Crystal & Symmetry & System & Functional & Volume [Å³ per atom] \\
\hline
Ba2SrPd2 & R-3 & - & DFT-r2SCAN & 34.3 \\
orthorhombic Ca-Th-Ni compound CaTh$_{3}$Ni$_{4}$ & Pmmn & no spin & r²SCAN+rVV10 & 21.3 \\
hexagonal zirconium niobium silicide (Zr$_{3}$Nb$_{2}$Si$_{3}$) & P6$_{3}$/mcm & - & DFT-r2SCAN & 17.9 \\
Ir3ZnB2 & No. 119 & - & DFT-r2SCAN & 11.8 \\